[DFT (LDA)] W3MoSe8 in P-6m2, Te substituting for Se (site 4 of 4), 1 in 24 (remark: doubtful: it includes the strain energy of another functional's geometry): substitution energy = 0.84 eV
[DFT-HSE06] Ga4B3As7 in Cm, neutral Ga vacancy (site 3 of 4), 42-atom cell: calculated energy gap between occupied and unoccupied states = 0.000 eV
[DFT-r2SCAN] BiAlS2 in R-3m, No. 166, (11-20) slab, 5.2 Å film: ionisation energy = 4.95 eV
[LDA (VWN)] Au2Nb in P6/mmm, No. 191, Ti_Nb defect, 1 in 9: density of states N(E) averaged over approximately EF ± 0.4 eV = 0.372 states/eV per atom
[DFT-PBEsol] TiNaS2, thin (11-20)-oriented layer, about 10 Å thick, with Li for the outermost Na: work function φ = 4.21 eV
[HSE12] LaSnSe in P4/nmm, (100) surface, 8.4 Å film (remark: doubtful): conduction band minimum below the vacuum level = 3.89 eV
[r2SCAN+rVV10+SOC] Sn6V6Hf in P6/mmm, No. 191, (10-11) slab, 4.1 Å film: density of states N(E) averaged over approximately EF ± 0.2 eV = 0.858 states/eV per atom
[DFT-PBEsol] BaSrMgTaO6 in F-43m, Zr substituting for Sr, 1 in 4: substitution energy = -3.93 eV
[DFT-r2SCAN] W2ZnLa2Ba2O12 in R-3, No. 148, neutral W_i defect, 38-atom cell: maximum host-atom displacement = 0.295 angstrom
[DFT-r2SCAN] Li2ZrF6 in P-31m, (10-10) surface, 12.9 Å film: calculated min. direct gap = 7.440 eV
[DFT-r2SCAN] Ti2Cr in I4/mmm: formation energy per atom = 0.16 eV/atom
[DFT-HSE06] PtRu3GeSi3 in P4mm, No. 99, (110) slab, 6.3 Å film: work function φ = 4.97 eV